First-principles data

At the vdW-DF2 level, CdHOBr (P63mc, #186) (+1.5% biaxial strain in the (0001) plane) shows a mean atomic volume of 18 A^3/atom.
At the OFR2 level, MoNi2 (Fd-3m) shows a mean atomic volume of 12 A^3/atom.
According to GGA-PBEsol, Sc2Mn2NiRh3 (Fmmm, #69) has a mean atomic volume of 14 A^3/atom.
According to GGA-PBEsol, IrRh2Te3S6 (C2/m, #12) has a mean atomic volume of 21 A^3/atom.